First-principles data

Q: What does GGA-PBEsol give for AgCu4NiIn2 [Pm, No. 6]?
A: The average DOS within approximately ±0.2 eV of the Fermi level is 0.379 states/eV per atom.

Task: estimate the HSE06 result for V4Pd [Fmmm, No. 69] (at 12 GPa).
Answer: average DOS within approximately ±0.2 eV of the Fermi level 0.712 states/eV per atom, shear modulus (VRH average) 51.80 GPa, E_VRH 145.4 GPa, isotropic Poisson ratio (VRH) 0.404, aggregate compressional wave velocity VP 6.303 km s⁻¹ and polycrystalline shear wave velocity 2.531 km s⁻¹

Q: What does r²SCAN give for NaZnSb [P4/nmm, No. 129] (+3% equibiaxial strain in (001))?
A: The average DOS within approximately ±0.2 eV of the Fermi level is 0.119 states/eV per atom, the strain energy Es is 9.900 meV/atom and the average in-plane stress (tensile positive) is 2.089 GPa.

Task: estimate the LDA result for Sb2InSn [P4/mmm, No. 123] (-3% equibiaxial strain in (001)) (remark: doubtful: the k-mesh, or the interpolation on it, may be too coarse).
Answer: average DOS within approximately ±0.2 eV of the Fermi level 0.498 states/eV per atom and Fermi velocity averaged over the Fermi surface 9.164 10⁵ m/s

Task: estimate the GGA-PBEsol result for La2SbO2 [I4/mmm, No. 139] (same cell size and shape as Y2SbO2).
Answer: average DOS within approximately ±0.2 eV of the Fermi level 0.164 states/eV per atom

Task: estimate the r²SCAN result for AgAl [Cmcm, No. 63].
Answer: average DOS within approximately ±0.2 eV of the Fermi level 0.254 states/eV per atom and Fermi velocity averaged over the Fermi surface 10.93 10⁵ m/s

Q: What does vdW-DF give for Mg2AlO4 [I4/mmm, No. 139]?
A: The average DOS within approximately ±0.2 eV of the Fermi level is 0.592 states/eV per atom.

Q: What does rMS-RPBEl give for UPSe [P4/nmm, No. 129] (+0.8% [001] uniaxial strain)?
A: The average DOS within approximately ±0.2 eV of the Fermi level is 1.820 states/eV per atom, the spin polarization near EF is 84.05 % and the maximum local spin moment is 2.099 Bohr magnetons.
Experimentally, unstrained UPSe (ZrSiS type, P4/nmm) has an ordered moment of 1.4 μB (for U).

Task: estimate the r²SCAN result for La2Pt3Ag3 [Amm2, No. 38] (+1.2% equibiaxial strain in (001)).
Answer: average DOS within approximately ±0.2 eV of the Fermi level 0.465 states/eV per atom, strain energy Es 2.614 meV/atom and average in-plane stress (tensile positive) 1.641 GPa

Q: What does HSE06 give for Pd8Li [I4/mmm, No. 139]?
A: The average DOS within approximately ±0.2 eV of the Fermi level is 0.866 states/eV per atom.

Q: What does HSE06 give for Hf2AuNiCu2In2 [P-4m2, No. 115]?
A: The average DOS within approximately ±0.2 eV of the Fermi level is 0.182 states/eV per atom.

Q: What does GGA-PBEsol give for ErAgTe2 [P-421m, No. 113] (at 2 GPa) (remark: doubtful)?
A: The average DOS within approximately ±0.2 eV of the Fermi level is 1.641 states/eV per atom.

Task: estimate the optB88-vdW result for Ir7Al3 [C2/m, No. 12] (+2% equibiaxial strain in (010)).
Answer: average DOS within approximately ±0.2 eV of the Fermi level 0.627 states/eV per atom

Q: What does r²SCAN give for Ni3AuIn2 [P6/mmm, No. 191]?
A: The average DOS within approximately ±0.2 eV of the Fermi level is 0.772 states/eV per atom.

Task: estimate the LDA result for BaSrAu3Pb4As [Pmm2, No. 25].
Answer: average DOS within approximately ±0.2 eV of the Fermi level 0.458 states/eV per atom

Task: estimate the r²SCAN result for V3PbC [Cmcm].
Answer: average DOS within approximately ±0.2 eV of the Fermi level 0.635 states/eV per atom